First-principles data

KInTe2 [I4/mcm], (101) surface, 5.7 Å film
functional: PET-OMat-S (machine-learned potential)
surface energy: 0.1 J/m2

Nb₃AsP₂ [C2], Te_P (site 2 of 3), sublattice concentration 1/12
functional: r²SCAN
computed gap between filled and empty levels: 0.000 eV

Pd₅GaAs [P4/mmm], Cd_Ga, sublattice concentration 1/4
functional: GGA-PBEsol
lattice constant a: 3.947 Å
lattice constant c: 6.867 Å
mean distance from the doped site to its 12 nearest neighbours: 2.813 Å
change in volume per atom: 1.147 %

Ge2Si3 [C2/m], (001) surface, 16.0 Å film, hydrogen-capped
functional: GGA-PBEsol
ionization energy: 4.7 eV